{"compound": "La₂MoN₂O₂", "space_group": "P-6m2", "system": "under 2.5 GPa", "method": "PBE+U", "density of states within about 0.2 eV of the Fermi level [states/eV per atom]": 0.229, "largest spin moment on one atom [μB]": 0.582}
{"compound": "BaSr2Zn3O6", "space_group": "C2", "method": "MACE-MPA-0 (machine-learned potential)", "shear modulus (Hill average) [GPa]": 29.13, "Young's modulus (Hill average) [GPa]": 78.17, "Poisson's ratio (Hill average)": 0.342, "longitudinal speed of sound in a polycrystal [km/s]": 4.879, "transverse speed of sound in a polycrystal [km/s]": 2.392, "elastic Debye temperature [K]": 314.6}
{"compound": "Mg2CuPAs", "space_group": "P3m1", "method": "PET-OMAD-S (machine-learned potential)", "elastic constant C44 [GPa]": 22.85}
{"compound": "PbSnHf2O6", "space_group": "P4/mmm", "method": "MACE-MPA-0 (machine-learned potential)", "bulk modulus [GPa]": 171}
{"compound": "FeZnO₂", "space_group": "P-6m2", "method": "DFT-LDA", "remark": "not the ground state", "energy of formation [eV per atom]": -1.22}
{"compound": "Mg2Al5", "space_group": "I4/mmm", "system": "+1.2% uniaxial strain along [110]", "method": "PET-OMAD-S (machine-learned potential)", "energy relative to the unstrained cell [meV/atom]": 0.476, "uniaxial stress, positive in tension [GPa]": 0.707}
{"compound": "CuGaSTe", "space_group": "I2₁2₁2₁", "system": "(010) biaxial strain, ε = -2.4%", "method": "GGA-PBE", "longest distance from Te to its first shell of neighbours [Å]": 2.606, "strain normal to the (010) plane [%]": 2.748}
{"compound": "half-Heusler ScPdSb", "space_group": "F-43m", "method": "GGA-PBEsol", "shear modulus (Hill average) [GPa]": 51.23, "Young's modulus (Hill average) [GPa]": 133.3, "elastic constant C11 [GPa]": 164.9, "elastic constant C12 [GPa]": 85.36, "elastic constant C44 [GPa]": 60.68}